Simulation summary

With optB88-vdW//rev-vdW-DF2, we obtain for the H-transfer step from adsorbed Mo(CH₂CHCH₂) to the Mo(321) surface, Mo(CH₂CHCH₂)* → Mo(CH₂CCH₂)* + H* (remark: this method puts whole depositions too far uphill) a reaction energy with each species adsorbed separately of -0.12 eV. With HSE06 (partly with r2SCAN force constants) + T-matrix and Boltzmann transport, we obtain for a P(N) center in β-silicon nitride (6h N site, charge +1, 1 unpaired electron, no free-carrier scattering, 1e20 defects/cm³, averaged over directions) (remark: the same calculation in r2SCAN missed its lab check on dopants that give free carriers; the defect's scattering is probably a little low; leaves out scattering by the defect's spin or reorientation; this method makes the pure crystal's conductivity far too high) a lattice thermal conductivity κ_L at 200 K of 101 W/(m K), a lattice thermal conductivity κ_L at 400 K of 61.7 W/(m K) and a lattice thermal conductivity κ_L at 600 K of 45.6 W/(m K). Calculations on the γ-line for a rigid shift of 1/2[11̄0] on the (110) plane of cubic zirconium nitride (space group Fm3̄m) (under 3% compressive strain along the plane's normal, counting the work against that constant stress) with r²SCAN yield a magnitude of the slip displacement vector of 3.243 Å. With DD-PBE0 on HSE06 geometries, we obtain for interstitial N in HfZrO4 (space group Pc) (polar orthorhombic phase, Hf and Zr in alternate (001) planes, charge 0, spin 1/2, about C1 symmetry, nucleus: O with 1 N at 1.34 Å, 2 Zr at 2.10 to 2.16 Å and 1 Hf at 2.74 Å, 1.34 Å from the atom with the most spin) an isotropic hyperfine parameter a for ¹⁷O of -17.1 MHz, a ¹⁷O anisotropic HFCC A_aniso (A∥ = A_iso + 2A_aniso) of -34.0 MHz, a ¹⁷O quadrupolar coupling constant C_Q of -9.60 MHz and a net spin within the atom's Voronoi cell of 0.188 electrons. With optB88-vdW//rev-vdW-DF2, we obtain for the reaction NH3* → NH2* + H* on Ru(0001) precovered with 1.3 chd per nm² (1.59 nm² cell, chd: 1,3-cyclohexadiene) (remark: the same calculation in rev-vdW-DF2 missed its lab check on clean surfaces' barriers; the search may have missed a lower arrangement of the layer) a transition-state energy relative to the adsorbed reactant of 1.20 eV and an E_a of the reverse step, with the products adsorbed apart as the reference of 1.37 eV. With r2SCAN + T-matrix and Boltzmann transport, we obtain for a Clᵢ center in cubic carbon (space group Fd3̄m) (charge +1, no free-carrier scattering, 1e20 defects/cm³) (remark: this method missed its lab check on dopants that give free carriers) a lattice thermal conductivity κ_L at 300 K with the defect modeled as a massless force-constant perturbation of 536 W/(m K). With rev-vdW-DF2//r2SCAN+rVV10, we obtain for the etch step Cl2(g) → 2 Cl (together on the site's own Si), with the surface's Ge-Si (the named bond) and Si-Cl parted (the first reaction of Cl2 near the Si-Ge back bond of (*Ge)(*Si)SiCl2; once the site has reacted with 1 Cl2) on 2×1-reconstructed Si₀.₅Ge₀.₅(100) surface, one Cl per dimer atom (1.22 nm² cell) (remark: not checked against measurements; includes the strain of a crowded layer; one random arrangement of the alloy) an adsorption energy before reaction (negative if bound) of -0.19 eV and a reaction energy relative to the separated reactants of -1.90 eV. With r2SCAN on r2SCAN+rVV10 geometries, we obtain for a surface N atom (bonded to H and 3 Al; level with the adsorbate-free surface's top heavy atom) beside reacted HBr (split into Br (on Al) and H (on N)) on bare AlN (101̄0) substrate (coverage 1.08 per nm²) (remark: other products may be lower) a Bader charge on N in the ground state of -2.04 e and a QTAIM charge of N in the presence of the core hole, including the hole's charge of -1.61 e. Calculations on the reaction of [Cu(H₂O)₆]²⁺ with C₇H₅N₂⁻ in water to give [Cu(C₇H₆N₂)(OH)(H₂O)₃]⁺ and 2 H₂O (ligand, in any protonation state: benzimidazole) with PBE0-D3(BJ)/SMD//B3LYP-D4 with 12 explicit outer waters (remark: the same calculation in ωB97M-V/SMD missed its lab check; the method's mean absolute error on like measurements is 2.2 log units) yield a log stability constant (log₁₀ K) at 25 °C of 11.9. With r²SCAN, we obtain for B on Si's site next to interstitial H in HfSiO4 (space group I41/amd) (charge 0, C1 symmetry, local vibrational mode: the 3rd highest of 4) (remark: its lab check passed, but had no case like this; may lie within the host's longitudinal optical band) an isotopic shift Δν in the harmonic approximation (¹⁰B relative to ¹¹B at the B atom of the defect) of 28.5 cm^-1. Calculations on the gas-phase dissociative ionization e⁻ + CuCp(NH3) → Cu(NH3) + Cp⁺ + 2 e⁻ with B2GP-PLYP-D3(BJ)//ωB97X-D3(BJ) (remark: not checked against measurements) yield a thermochemical onset at 0 K of 11.54 eV. With r²SCAN, we obtain for N on Ga's site in wurtzite GaN (space group P63mc) (charge +1, C3v symmetry, atom: the defect's N, with 3 N as neighbours) an on-site force constant along the stiffest axis (all other atoms fixed) of 21.5 eV/Å², a second-largest eigenvalue of the single-atom Hessian (all other atoms frozen) of 20.0 eV/Å² and an on-site force constant along the softest direction (all other atoms fixed) of 11.6 eV/Å².